Calculated properties

MgNbRu2 [P4/mmm] | r2SCAN meta-GGA | absorption of a small sphere in water (400 to 700 nm) 6.4 μm²/μm³ | absorption of a small sphere in water (700 to 1350 nm) 5.3 μm²/μm³